Computed values

- C12H16ClN3O2S (space group No. 2): r²SCAN+rVV10 distance to the next valence band 0.08 eV
- MnTa4S10 (space group No. 160): r²SCAN+rVV10 magnetisation 0.083 T, spin polarisation at Fermi level -40 %
- Cu6Ga6Sn (space group No. 71), 119Sn Mössbauer spectrum: r2SCAN isomer shift against CaSnO3 or SnO2 (Sn) 3.22 mm/s, quadrupole splitting (Sn) 0.20 mm/s, field gradient Vzz (Sn) -2.22 ×10²¹ V/m², field gradient's asymmetry (Sn) 0.66
- YSc5S6 (space group No. 12): r2SCAN interband ε2 (3 eV) 1.0, interband ε2 (5 eV) 4.5
- Sr2NiZn2As3 (space group No. 194): r2SCAN mean Bader basin volume (Sr) 19.0 Å³, mean Bader basin volume (Ni) 18.4 Å³, mean Bader basin volume (Zn) 15.3 Å³, mean Bader basin volume (As) 29.6 Å³
- Zr3NiIr2In2Al (space group Amm2): r2SCAN states at Fermi level with spin-orbit coupling 0.37 per eV per atom
- Fe2Pd5Pt4 (space group No. 10): r2SCAN plasma frequency 4.42 eV, rms Fermi velocity 3.53 ×10⁵ m/s, resistivity times mean free path 10.8 ×10⁻¹⁶ Ω m², lowest plasma frequency 3.17 eV, highest plasma frequency 6.01 eV, resistivity times mean free path along best axis 6.10 ×10⁻¹⁶ Ω m²
- Ag2ScTi2S6 (space group No. 162): HSE06 sizes of the largest moments within atomic spheres (Ti) 0.74 μB